First-principles data

Formula, Symmetry, Case, Functional, Remark, Result, lab value
MgCd4S3Te2, I-4m2, "(100) surface, 4.3 Å film", AM05, -, E_vac − E_CBM 3.61 eV, -
(010) orthorhombic URuB₄ surface, "Cmmm, no. 65", 4.7 Å thick, DFT-HSE06, doubtful: it includes the strain energy of another functional's geometry, surface energy σ 3.10 J m-2, -
(001) orthorhombic YZr₅Zn₆ surface, "Immm, no. 71", 21.2 Å thick, r²SCAN+SOC, -, density of states within about 0.2 eV of the Fermi energy 0.666 states/eV per atom, -
gamma-Ba₄Ta₂O₉, "P6₃/m, no. 176", "Br replacing O (4-fold site), substitution level 1/18", DFT-HSE06, "doubtful: differences from other cells or methods may come from unequal k-meshes, smearings or other settings", maximum local spin moment 0.296 μB, -
La2PdGa10, I4/mmm, -, DFT-r2SCAN, -, atomic volume 19.5 Å3/atom, -
tetragonal TaPd, "P4/nmm, no. 129", "W replacing Pd, 12.5% W doping", r²SCAN+SOC, -, density of states within about 0.4 eV of the Fermi energy 0.618 states/eV per atom, -
monoclinic SrZrAs₂O₈, "C2/m, no. 12", "P replacing As, substitution level 1/6", DFT-PBEsol, -, a-axis lattice constant 8.461 angstrom; lattice parameter b 5.550 angstrom; lattice constant c 7.547 angstrom; avg. dopant–NN distance (4 neighbors) 1.546 angstrom; volumetric strain based on volume per atom -1.379 %, -
orthorhombic Pt₃Ni, "Pmmm, no. 47", "Cu replacing Ni, substitution level 1/8", DFT-PBEsol, -, a-axis lattice constant 2.723 angstrom; lattice parameter b 3.773 angstrom; lattice constant c 5.464 angstrom; avg. dopant–NN distance (12 neighbors) 2.695 angstrom; volumetric strain based on volume per atom 0.146 %, -
24R-silicon carbide, -, "Cu replacing Si (site 5 of 8), 3.12% Cu doping", BEEF-vdW, "doubtful: the moment doesn't fit the electron count, so bands are partly filled on this k-mesh", net magnetic moment of the simulation cell (spin only) 1.625 μB; maximum local spin moment 0.344 μB, -
orthorhombic Sr₃GeSe₄, "Pmn2₁, no. 31", -, DFT-HSE06, -, calculated widest band gap in the vicinity of the Fermi level 2.567 eV; calculated energy separation between the highest filled and lowest empty states 2.567 eV, -
tetragonal Ba₈AgAs₅, "I4̄, no. 82", -, DFT-PBEsol, -, elastic stiffness constant C13 13.72 GPa; elastic stiffness constant C33 65.62 GPa; elastic stiffness constant C44 15.08 GPa; Poisson's ratio (Hill) 0.253, -
TaTe5, Cmcm, "neutral Te vacancy (6-fold site), 36-atom cell", r²SCAN+SOC, -, density of states within about 0.4 eV of the Fermi energy 0.405 states/eV per atom, -
Ba2VN3, Cmcm, "neutral V vacancy, 36-atom cell", DFT-r2SCAN, -, net magnetic moment of the simulation cell (spin only) 5 μB, -
tetragonal Y₅Pd₄In, "P4/mmm, no. 123", -, MACE-MPA-0 (machine-learned potential), -, lowest optical phonon frequency at Γ (imaginary shown as negative) 33.74 1/cm, -
barium thioaluminate, -, "(100) thin film, thickness: approx. 8 Å, indexing: ordered cell, substitution: Se for outermost S", DFT-HSE06, -, E_vac − E_CBM 2.58 eV, -
monoclinic HfZrS₂Se₂, "P2₁/m, no. 11", "nanosheet, 1 monolayer", MS1, -, E_vac − E_CBM 5.06 eV, -
monoclinic Mn₃FeP₂, "Pm, no. 6", "Cr replacing Fe, substitution level 1/4", DFT-r2SCAN, doubtful, substitution energy 0.12 eV, -
tetragonal SrLaTi₂O₆, "P4/mmm, no. 123", -, DFT-PBEsol, -, atomic volume 11.9 Å3/atom, -
Hf2Zr2Se5Te3, P3m1, "neutral Hf-on-Zr antisite (site 1 of 2), 36-atom cell, from the pure elements", SevenNet-l3i5 (machine-learned potential), doubtful: it includes the strain energy of another functional's geometry, ΔEf 0.05 eV, -
(010) monoclinic In₂Ga₃N₃As₂ surface, "Cm, no. 8", 3.6 Å thick, DFT-HSE06, -, calculated band gap 2.52 eV, -
titanium trialuminide, -, "(111) thin film, t ≈ 11 Å, outermost Al atoms replaced with Pt", BEEF-vdW, -, workfunction 4.60 eV, -
rutile MgF2, P42/mnm, "S substituting for F, under -1% of biaxial strain in the (001) plane, 1 in 16", DFT-PBEsol, -, calculated widest band gap in the vicinity of the Fermi level 3.669 eV; calculated energy separation between the highest filled and lowest empty states 0.785 eV, undoped MgF2 (P42/mnm): band gap 12.0 eV
(101) tetragonal La₂Y₄Sn₃O₂ surface, "I4/mmm, no. 139", 9.1 Å thick, MS1, -, IP 2.56 eV, -
Sc₂SiS, -, "(112̄0) thin film, t_film ≈ 7 Å, surface ∥ parent {110}_cubic, outermost Sc → In", DFT-PBEsol, -, workfunction 4.15 eV, -
Al3As2Sb, P63mc, "(10-10) surface, 10.7 Å film", DFT (LDA), doubtful: it includes the strain energy of another functional's geometry, surface energy σ 0.68 J m-2, -
Pt₂SSe₃, -, "Te replacing Se (site 2 of 2) in a sheet, substitution level 1/12", HISS+SOC, -, calculated widest band gap in the vicinity of the Fermi level 2.002 eV; calculated energy separation between the highest filled and lowest empty states 2.002 eV, -
monoclinic K₂Li₂PbO₄, "C2/m, no. 12", "neutral Li interstitial, 27 atoms per supercell, pure elements as reference", DFT (LDA), doubtful: it includes the strain energy of another functional's geometry, ΔEf -1.12 eV, -
cubic Zn₄P₆N₁₂S, "I4̄3m, no. 217", -, DFT-HSE06, -, calculated widest band gap in the vicinity of the Fermi level 5.846 eV; calculated energy separation between the highest filled and lowest empty states 5.846 eV, -
tetragonal zirconium monosulfide, "P4/nmm, no. 129", "W replacing Zr, 25% W doping", DFT-r2SCAN, -, a-axis lattice constant 3.506 angstrom; lattice constant c 5.692 angstrom; avg. dopant–NN distance (6 neighbors) 2.684 angstrom; volumetric strain based on volume per atom -2.859 %, -
TaRhCu4, F-43m, "neutral Rh vacancy, 24-atom cell", DFT-HSE06, -, density of states within about 0.4 eV of the Fermi energy 0.338 states/eV per atom, -
orthorhombic Sc₂ZnAl₃, "Pmm2, no. 25", "neutral Zn vacancy, 36 atoms per supercell, pure elements as reference", DFT-PBEsol, -, ΔEf 1.72 eV, -
triclinic SrLaCuTe₃, "P1̄, no. 2", "neutral Cu antisite on the La site, supercell size: 36 atoms", DFT-r2SCAN, "doubtful: the moment doesn't fit the electron count, so bands are partly filled on this k-mesh", net magnetic moment of the simulation cell (spin only) 1.001 μB; maximum local spin moment 0.207 μB, -